- AgInTeSe (Cc), Sn on In's site: r2SCAN+rVV10 with HSE06 band edges transition level above valence band (+1/0) 0.91 eV, transition level below conduction band (+1/0) 0.02 eV
- CaZr(SO4)3 (R3c), Zr on Ca's site: r2SCAN with HSE06 band edges (remark: further charges may be stable) unpaired electrons (charge +2) 0.00, unpaired electrons (charge +1) 1
- BaYCuTe2Se (Cmcm), substitutional La on the Ba site: DD-RSH-CAM transition level above valence band (+1/0) 1.47 eV, transition level below conduction band (+1/0) 0.03 eV
- Ba3GeO5 (I4/mcm), (100) surface, ending in Ba over 2 O: DFT-r2SCAN tensile surface stress averaged over directions 0.4 N/m
- CsCoCl3·2H2O(100) surface (Pcca), top layer half a layer of CsCl, then H, from the bulk band edges: r2SCAN+U electron affinity 2.84 eV
- MgAl2S4 (R-3m), S vacancy, site 6c at 0 0 0.3: r2SCAN+rVV10 with HSE06 band edges (remark: further charges may be stable) zero phonon line (electron capture at charge +2) 1.62 eV, relaxation energy (electron capture at charge +2) 1.33 eV
- SrSnSi3O9(11-20) surface (P-6c2), top layer SiO2, then O: DFT-r2SCAN outer atoms move out from slab middle (O) -0.13 Å, outer atoms move out from slab middle (Si) -0.59 Å
- cadmium beryllium sulfide (Cd3BeS4) (P-43m), Cd self-interstitial, in the growth that favours it most: r2SCAN with HSE06 band edges (remark: further charges may be stable) formation energy with Fermi level in mid gap 1.59 eV
- Zr4PSe5(001) surface (C2/m), top layer half a layer of Se, then Se and Zr: DFT-r2SCAN work function 5.28 eV
- Ti2.5V1.5O7 (P1), random solid solution: DFT-HSE06 theoretical band gap 0.79 eV
- wolframite-type GaTaO4 (P2/c), O vacancy, site 4g at 0.23 0.11 0.92: r2SCAN with HSE06 band edges transition level above valence band (+2/0) 3.61 eV, transition level below conduction band (+2/0) 1.53 eV, transition level above valence band (0/-1) 4.73 eV, transition level below conduction band (0/-1) 0.41 eV, transition level above valence band (-1/-2) 4.84 eV, transition level below conduction band (-1/-2) 0.30 eV
- titanium tin oxide (TiSnO4) (I4_1md), substitutional Nd on the Sn site, in the growth that favours it most: r2SCAN with HSE06 band edges formation energy with Fermi level in mid gap 2.10 eV